formula & symmetry & functional & G [GPa] & Young's modulus E [GPa] \\
\hline
PtGeSe & Pca21 & r2SCAN+rVV10 & 79 & 200 \\